First-principles data

With GGA-PBEsol, we obtain for a freestanding sheet of In₂SeS (biaxial in-plane strain ε = -1.5%) (remark: doubtful) an ionisation energy of 6.28 eV.

Calculations on a sheet of InTe with r²SCAN yield an ionisation energy of 5.66 eV.

With r²SCAN, we obtain for a freestanding sheet of GaSe (uniaxial strain ε_xx = +1.5%, x ∥ shortest lattice vector) an ionisation energy of 6.02 eV.

Calculations on a freestanding sheet of Bi₂S₃ with GGA-PBE yield an ionisation energy of 6.46 eV.

Calculations on a freestanding sheet of MoSTe with LDA (remark: doubtful) yield an ionisation energy of 4.52 eV.

With r²SCAN, we obtain for a freestanding sheet of Sn₂GeZnO₄ (remark: doubtful) an ionisation energy of 5.11 eV.

Calculations on a freestanding sheet of TiSTe with BLYP (remark: doubtful) yield an ionisation energy of 4.70 eV.

Calculations on a sheet of MoS2 (+2.4% biaxial strain in its plane) with HSE06@PBE yield an ionisation energy of 5.96 eV.

Calculations on a freestanding sheet of SnPtS₂Se₂ with r²SCAN yield an ionisation energy of 5.78 eV.

With GGA-PBE, we obtain for a sheet of Sn2CO2 an ionisation energy of 7.14 eV.

With GGA-PBEsol, we obtain for a sheet of WMoO6 (-1.2% uniaxial strain along a shortest lattice vector) (remark: doubtful) an ionisation energy of 8.18 eV.

Calculations on a sheet of In5GaTe2Se4 (-1.5% biaxial strain in its plane) with LAK (remark: doubtful) yield an ionisation energy of 5.57 eV.

Calculations on a freestanding sheet of Mg₂SnBr₆ (biaxial in-plane strain ε = +1.5%) with LDA yield an ionisation energy of 6.77 eV.

Calculations on a freestanding sheet of SnCdBi₄Te₈ with PBEsol+D3(BJ) (remark: doubtful) yield an ionisation energy of 5.35 eV.

With RPBE, we obtain for a freestanding sheet of Mo₂S₃Te (remark: doubtful) an ionisation energy of 4.84 eV.

Calculations on a freestanding sheet of Sc₂Se₂Te (biaxial in-plane strain ε = +1.5%) with BLYP (remark: doubtful) yield an ionisation energy of 5.39 eV.